Within PET-OMAD-S (machine-learned potential), orthorhombic LuOF [Pnma] (remark: doubtful: it relaxed to a cell whose proportions differ from the given one's by over 8%) is found to have a bulk modulus of 120 GPa. monoclinic LuSbBr6 [C2] was studied in MACE-MPA-0+D3(BJ) (machine-learned potential), where its bulk modulus equals 10 GPa. Lu6Al2O [Fm-3m] was studied in HSE06, where its bulk modulus equals 69 GPa. Within PET-OMAD-S (machine-learned potential), orthorhombic TlRbGeCl5Br [Imm2] is found to have a bulk modulus of 15 GPa. Within SevenNet-l3i5 (machine-learned potential), hexagonal In2RuZr6 [P-62m] is found to have a bulk modulus of 93 GPa. Within HSE03, trigonal Pb2SiGe2C [P3m1] is found to have a bulk modulus of 61 GPa. orthorhombic GaZnSr [Imm2] was studied in PET-OMat-S (machine-learned potential), where its bulk modulus equals 35 GPa. tetragonal BiSr2LiO [P4/mmm] was studied in SG4, where its bulk modulus equals 48 GPa. Within MACE-MPA-0 (machine-learned potential), tetragonal ordered GaSb0.2As0.8 [I-4] is found to have a bulk modulus of 56 GPa. trigonal TaSnTiSe6 [P3m1] was studied in HSE06+D3(BJ), where its bulk modulus equals 49 GPa. Within r2SCAN, tetragonal Ag2RhMg3 [P4/mmm] is found to have a bulk modulus of 84 GPa. tetragonal ordered W2Si0.25Ge0.75 [P422] was studied in PBEsol, where its bulk modulus equals 274 GPa. Within PBEsol, hexagonal LiNa2Sb [P6_3/mmc] is found to have a bulk modulus of 24 GPa. Within HSE06, orthorhombic RhYLaGe [Amm2] is found to have a bulk modulus of 79 GPa. trigonal NbTaBaF6 [P312] was studied in PET-MAD-S 1.6 (machine-learned potential), where its bulk modulus equals 72 GPa. orthorhombic Hg3SSe2 [Cmc2_1] was studied in Stillinger-Weber (force field), where its bulk modulus equals 57 GPa. rhombohedral CaAsS3 [R-3] was studied in rVV10, where its bulk modulus equals 26 GPa. cubic AuZrCaLi [F-43m] was studied in PBEsol, where its bulk modulus equals 69 GPa. Within PBEsol, tetragonal CoCuEuP2 [I-4m2] is found to have a bulk modulus of 124 GPa. monoclinic ZnSrP [C2/m] was studied in PBEsol, where its bulk modulus equals 56 GPa. Within PBEsol, Ta2NbW5 [Pmm2] is found to have a bulk modulus of 268 GPa. Within PET-MAD-S 1.6 (machine-learned potential), Ca2HgF6 [Immm] is found to have a bulk modulus of 90 GPa. cubic AlScF6 [Fm-3m] was studied in PET-MAD-S 1.6 (machine-learned potential), where its bulk modulus equals 109 GPa. Within SevenNet-0 (machine-learned potential), Li2Cd2PSb [R3m] is found to have a bulk modulus of 41 GPa.